clean Si(001)-2×1, strained by −1.5% in its plane, neutral Te atom on Si's site, 2.29 nm² cell by r2SCAN+rVV10 (remark: its electronic state is in doubt) → mean Te–host bond length in the fourth atomic layer (between the dimer rows) 2.65 Å